DFT results

When an I atom (bonded to 4 Cu of the surface; one of 2 alike) of reacted SiH2I2 (split into SiH2 (on Cu) and 2 × I (on Cu)) on pristine copper (100) substrate (areal coverage of 0.99 per square nanometer) is calculated with r²SCAN on r²SCAN+rVV10 geometries (remark: other products may be lower), the initial-state Bader charge of I (no core hole) is -0.32 e, the I Bader charge (core-hole state, incl. hole charge) is 0.03 e and the adsorbate's uptake of Bader electrons in response to core ionisation (overstates the charge transfer) is 0.73.
We ran r²SCAN+rVV10 on the band of the symmetric stretch of H bonded to Mo and Si (mixed with the antisymmetric stretch of H bonded to Mo and Si; 4 modes per cell) at the reacting site after the step Si2H6 → SiH3* + SiH3* on pristine Mo(110) slab (1.1 nm² surface cell) (remark: the product may have lower forms) and found that its portion of the band attributable to the stated motion is 66 %.
We ran ωB97M-V/SMD//B3LYP-D4 on the intermediate in the aqueous oxidation of the Si-Si bond of Si(OH)-Si at a corner of a ten-atom cage cut from silicon and capped with H, as on a (111) face (a cluster model of silicon) by H2SO5 (3 further explicit waters, etchant at 1 mol/L, its parts already together, multistep oxidation; at this point: adduct) and found that its WBI(Si–Si_leaving) is 0.91, its central Si atomic charge (IAO) is 0.65 e and its net atomic charge of the leaving Si from IAO population analysis is 0.20 e.
When a Co interstitial defect neighboring a substitutional B atom in diamond cubic Si [Fd-3m, no. 227] (charge 0, C3v symmetry, local vibrational mode: the highest of 2, mainly a stretch of Si-B) is calculated with r2SCAN, the fraction of the mode's kinetic energy localized on the defect's B atom is 0.87, the fraction of the mode's kinetic energy on a Si atom 2.09 Å from the defect's B atom is 0.09 and the angle between ⟨111⟩ and the displacement of the defect B atom is 0 °.
We ran r²SCAN ΔSCF on r²SCAN+rVV10 geometries on a Si atom (in C5H16NSi, which has no bond to the surface; bonded to 3 C and N) of reacted SiMe3(NMe2) (turned into C5H16NSi (with H from the slab, with no bond to the surface)) on cubic (zinc-blende) ZnS(110) with a 1:1 H2S:top-layer Zn ratio, one third of the H2S split to SH + H (areal coverage of 0.82 per square nanometer) (remark: its lab check passed, but had no case like this; the surface is metastable, as it has a lower form; other products may be lower) and found that its binding energy Eb of the silicon 2p3/2 level with respect to the vacuum level of the surface without adsorbates (calibrated to one measured line) is 107.16 eV.
We ran transition-state theory on HSE06-D3(BJ)//r²SCAN+rVV10 on the reaction PH2* → PH* + H* (decomposition of an adsorbed fragment; the group's H moves to a surface C atom that is bonded to its site) at the two atoms of one dimer (C-PH2 and bare C) on diamond(001)-2×1 with H on all other surface sites (1.01 nm² supercell) (remark: r2SCAN+rVV10 missed its lab check on barriers) and found that its log10[k(700 °C)/s⁻¹] is 9.7, its log10[k(900 °C)/s⁻¹] is 10.2 and its log10[k(1100 °C)/s⁻¹] is 10.7.
We ran r2SCAN on an O atom (bonded to 1 In and 2 Ga; 3.56 Å from the defect) at an O vacancy holding two H (charge 0; as two H on metals; the missing O was bonded to 3 In and 1 Ga; nearest metals In at 1.9 Å, In at 2.1 Å, Ga at 2.4 Å, In at 2.5 Å and In at 3.9 Å) in non-crystalline In-Ga oxide of metal composition In:Ga = 1:1 (remark: not checked against measurements; a learned potential made the glass; with the core hole its sign may differ) and found that its initial-state oxygen 1s core-electron binding energy minus its mean value in the film without defects is -0.15 eV and its O 1s binding energy shift without final-state effects, relative to the same atom in the absence of the defect is 0.10 eV.
We ran r2SCAN on complex of one oxygen vacancy and 2 fluorine atoms near the a-ZrO2/a-Al2O3 interface (0.1 Å into the a-Al2O3 from interface 1) (remark: one site in one model; the defect moves or rebonds away from this site; its depth differs with its charge; not checked against measurements) and found that its total binding energy with respect to 2 isolated F atoms (positive = stable), Fermi level at the a-ZrO2 conduction band edge is 12.10 eV.
When Zn-site As in B4 ZnO (net spin moment: 0 μB for charge +3, 1 μB for charge +2) is calculated with DD-r²SCAN (remark: one charge is never the lowest (negative U)), the ΔQ (+3/+2) is 2.70 amu^½ Å and the maximum atomic displacement between charge states +3 and +2 is 0.22 angstrom.
When the abstraction reaction RhH(CO)4 + Br → Rh(CO)4 + HBr in the gas phase is calculated with r²SCAN-D4//ωB97X-D3(BJ) (remark: the same calculation in ωB97M-V missed its lab check on activation energies), the enthalpy of activation at 298 K (doublet pathway, from separated reactants) is -49.6 kJ/mol.
When Ag migration by the vacancy mechanism in OsAl [Pm-3m] (on Os's site, paired with a vacancy of Os, rich limits set by the pure elements or spontaneous vacancies, ignoring other compounds) is calculated with PBEsol on r²SCAN geometries (remark: the same calculation in r2SCAN missed its lab check; an upper bound; diffusion in real samples may be far faster), the Q with thermal equilibrium vacancies (Os-rich limit) is 4.31 eV and the Q with thermal equilibrium vacancies (Al-rich limit) is 3.60 eV.
When an In atom (bonded to 6 O; 3.54 Å from the defect) at an O vacancy (charge 0; the missing O was bonded to 4 In; nearest metals In at 1.8 Å, In at 1.9 Å, In at 2.2 Å, In at 2.9 Å and In at 3.5 Å) in amorphous In2O3 (a-In2O3) is calculated with r2SCAN (remark: not checked against measurements; a learned potential made the glass; it may ionize in a larger cell; with the core hole its sign may differ), the initial-state indium 1s core-electron binding energy minus its mean value in the film without defects is -0.17 eV and the In 1s binding energy shift without final-state effects, relative to the same atom in the absence of the defect is -0.02 eV.
When an O monovacancy neighboring Be-site Li in bromellite (BeO) (lowest formation energy configuration for each q) is calculated with DD-r²SCAN (remark: not checked against measurements), the lowest principal value of the force dipole tensor at defect charge q = -1, Fermi level at the top of the valence band (positive when it dilates the crystal) is -1.8 eV, the elastic dipole P_mid (intermediate eigenvalue, positive for outward expansion of the crystal), charge -1, EF = VBM is 5.6 eV and the maximum principal elastic dipole, charge -1, EF − E_VBM = 0 (positive for expansion) is 7.0 eV.
We ran ωB97M-V/SMD//B3LYP-D4 on aqueous-phase silicon–oxygen bond scission by H2PO4⁻ in silicon oxynitride modeled as the Si(NH2)3-OSiH3 cluster (microsolvated by 3 extra waters, 1 mol/L etchant, associative route, not the most favorable path found) (remark: this method missed its lab check) and found that its free energy of activation ΔG_act (25 °C, max. rise from reactants or any prior minimum) is 98.4 kJ/mol.
We ran RPBE-D3(0) on r²SCAN+rVV10 geometries on one Br atom on suspended single-layer hexagonal BN containing a one-ring (six-atom) vacancy with 6 edge atoms each passivated by a single H (remark: barely checked against measurements) and found that its Eb (most stable site, vs. free atom, positive when bound) is 0.61 eV, its formation energy at the deepest site with ½ Br2 as reference is 0.51 eV and its energy relative to an adatom on the pristine sheet, at its deepest site is -0.13 eV.
We ran ωB97M-V/SMD//B3LYP-D4 on the second transition state in the aqueous cleavage of the Si-O bond of Si(CH2CH2CF3)(CH3)2-OSiH3 (a cluster model of a silylated oxide or low-k film) by water (3 further explicit waters, in pure water, associative path; at this point: Si-O breaks and H transfer) and found that its WBI(Si–O_leaving) is 0.29, its central Si atomic charge (IAO) is 1.54 e and its net atomic charge of the leaving O from IAO population analysis is -1.03 e.
When the reaction Cu(P(CH3)3)(acac)* → Cu(acac)* + P(CH3)3* on Al/Cu-terminated η2-CuAl(001) (axes b < c < a) (acac: acetylacetonate) is calculated with RPBE//rev-vdW-DF2, the energy barrier for the surface reaction from the adsorbed initial state is 0.85 eV and the energy of the activated complex relative to the reactant in the gas phase is -0.48 eV.
When an As monovacancy neighboring Ga-site Zn in zinc blende GaAs (charge +1, spin 1/2, about Cs symmetry, nucleus: As with 4 Ga at 2.45 to 2.46 Å, 6.19 Å from the atom with the most spin) is calculated with HSE06 (remark: this charge is never the stable one; the isotropic part lacks core polarization; in a test radical the isotropic part was over 25% off the all-electron value), the ⁷⁵As isotropic hyperfine coupling constant a_iso is 28.2 MHz and the ⁷⁵As anisotropic hyperfine constant b (A∥ = a + 2b) is 4.23 MHz.
When Ti interstitial in a-Ta40W35Si25 (relaxed from the largest voids, site-averaged) is calculated with r2SCAN (remark: a learned potential made the glass), the Ti Bader charge in the transition state for the lowest-barrier migration hop is 0.98 e, the Bader volume of Ti at the transition state of the easiest hop is 10.5 Å^3, the Ti magnetic moment at the saddle point of the easiest hop is 0 Bohr magnetons and the distance from Ti to its nearest atom at the easiest hop's saddle is 2.47 angstrom.
We ran r2SCAN on an O atom (bonded to 2 In and 2 Ga at 1.85 to 2.21 Å) in amorphous In-Ga oxide (In:Ga = 1:2) (defect-free, quenched sample 5) (remark: such values missed their lab check; a learned potential made the glass) and found that its C_Q(¹⁷O) is -2.03 MHz and its asymmetry parameter η of the electric field gradient tensor is 0.63.
We ran PBEsol on Mn replacing Ni at the coincidence interface joining the Si-terminated (111) face of NiSi2 to the Ti-terminated (111) face of TiN (area per solute 0.88 nm², supercell with 7:12 surface cells, rotation angle 10.9°, in-plane strains in TiN of -2.8% and -2.8%) (remark: not checked against measurements; an idealized interface, with no sites tried inside the TiN) and found that its impurity segregation energy at the most favourable site with respect to a substitutional lattice site in bulk NiSi2 (negative = exothermic) is 0.46 eV.
When defect complex of N_O and H near the interface of amorphous Al2O3 on amorphous InGaZn4O7 (2.2 Å into the a-InGaZn4O7 from interface 1) is calculated with HISS (remark: one site in one model; a metastable level in HSE06; the glass itself may hold the carrier; the passivant doesn't stay bonded at the defect; its depth differs with its charge; the same calculation in HSE06 missed its lab check), the ε(+2/+1) − E_VBM, a-InGaZn4O7 is 0.91 eV.
When a vacuum-separated Hf0.5Zr0.5O2 (010) slab containing 6 cation planes and constructed from the non-centrosymmetric orthorhombic structure (space group Pca2_1) (c as the polar axis, Hf layers alternating with Zr layers, each surface carrying 3 adsorbed H2O per 27 Å²) is calculated with r²SCAN on r²SCAN+rVV10 geometries (remark: not checked against measurements), the excess energy over the bulk monoclinic (P21/c) polymorph and free H2O molecules at 0 K is -88.5 meV per cation.
We ran PBEsol ΔSCF on r²SCAN+rVV10 geometries on a Cl atom (in Cl5Si2; bonded to Si; Cl-Si 2.04 Å; one of 2 alike) of the adsorbed product of the step O-H* + Si2Cl6 → O-Si(SiCl3)Cl2* + HCl (SiCl3 = trichlorosilyl) on OH-terminated m-HfO2(001) (7.6 bridging OH nm⁻²) (areal coverage of 0.95 per square nanometer) (remark: its lab check passed, but had no case like this; the product may have lower forms) and found that its binding energy Eb of the chlorine 2p3/2 level with respect to the vacuum level of the surface without adsorbates (calibrated to one measured line) is 204.54 eV.